Calculated properties

Formula	Case	Method	Remark	Result
InSb:Mg (F-43m, N_Mg = 2.3×10²⁰ cm⁻³, 1.56% of In sites)	periodically arranged neutral impurities, cell dimensions from r2SCAN+rVV10 for the undoped crystal, no spin-orbit interaction	TASK on r²SCAN geometries	not checked against measurements	cell volume times rms matrix element of the dopant potential between valence states separated by 0.42 Å⁻¹ and lying 0.18 eV from the band edge 25 eV Å³
Ge-substituted BP (F-43m, P-site dopant fraction 3.12%, dopant concentration 1.3×10²¹ cm⁻³)	regularly spaced neutral dopants, constrained to the pristine r2SCAN cell, no SO coupling	LAK on r²SCAN geometries	not checked against measurements	cell volume times rms matrix element of the dopant potential between valence states separated by 0.69 Å⁻¹ and lying 0.43 eV from the band edge 79 eV Å³